Computed values

We ran TPSS on a neutral Ba vacancy in BaAgInP2 (space group C2/m) (30-atom cell, from the pure elements) (remark: doubtful: it includes the strain energy of another functional's geometry) and found that its E_form is 3.79 eV.

We ran PET-OMat-S (machine-learned potential) on a neutral Ti vacancy in TiTa2Mo3 (space group P4/mmm) (24-atom cell, from the pure elements) and found that its E_form is 4.01 eV.

We ran DFT (LDA) on a neutral S monovacancy (V_S) (next to 2 Pd and 1 S) in platinum palladium sulfide PtPdS4 (space group P2_1/c) (supercell size: 24 atoms, reference: pure elements) (remark: doubtful: it includes the strain energy of another functional's geometry) and found that its E_form is 2.83 eV.

We ran rev-vdW-DF2 on neutral antisite Se on the Tl sublattice (Se_Tl) in thallium copper selenide TlCuSe (space group P4/nmm) (supercell size: 24 atoms, reference: pure elements) and found that its E_form is 0.50 eV.

We ran r2SCAN+D3(BJ)-ATM on a neutral Rh monovacancy (V_Rh) in intermetallic Sr2Rh3Pt (space group R-3m) (supercell size: 24 atoms, reference: pure elements) and found that its E_form is 1.26 eV.

We ran DFT-PBEsol on a neutral Pd vacancy (site 5 of 5) in ZrTiPd14 (space group P4/mmm) (32-atom cell, from the pure elements) and found that its E_form is 1.78 eV.

We ran hybrid DFT (HSE06) on a neutral La vacancy in La2MnRh4Ge3 (space group P-4m2) (30-atom cell, from the pure elements) (remark: not the ground state; doubtful: it includes the strain energy of another functional's geometry) and found that its E_form is 4.34 eV.

When a neutral H interstitial defect (H_i) in scandium gold selenide Sc4AuSe3 (space group P2/c) (supercell size: 32 atoms, reference: pure elements) is calculated with PET-OMat-S (machine-learned potential), the E_form is 0.15 eV.

We ran PET-OMat-S (machine-learned potential) on a neutral Fe-on-P antisite in W2Fe3P (space group P63/mmc) (36-atom cell, from the pure elements) and found that its E_form is 1.63 eV.

We ran OFR2 on a neutral Nb-on-Zr antisite (site 1 of 2) in Zr3Nb2N5 (space group C2/m) (30-atom cell, from the pure elements) (remark: doubtful: it includes the strain energy of another functional's geometry) and found that its E_form is 1.52 eV.

When neutral antisite P on the Ga sublattice (P_Ga) (next to 2 As and 2 Sb) in Ga6PAs2Sb3 (space group Cm) (supercell size: 36 atoms, reference: pure elements) is calculated with PET-OMat-S (machine-learned potential), the E_form is 1.82 eV.

When neutral antisite Ga on the Zr sublattice (Ga_Zr) (site 3 of 4) in Zr8Ga4CN3 (space group P-3m1) (supercell size: 48 atoms, reference: pure elements) is calculated with DFT (LDA) (remark: doubtful: it includes the strain energy of another functional's geometry), the E_form is 3.11 eV.